First-principles data

At the BEEF-vdW level, the (100) surface of Pt5Cu2Ga (Pbam) (10.7 Å film) shows a work function of 5.13 eV.

According to PBEsol, Au incorporated on the Ni sublattice (11-fold site) in orthorhombic VNi (#62) (1 in every 16 substituted) has a density of states within about 0.4 eV of the Fermi level of 1.047 states/eV per atom.